First-principles data

Ca3LaAl8 (R3m); vdW-DF-cx; N(E) within ~0.4 eV of E_F 0.533 states/eV per atom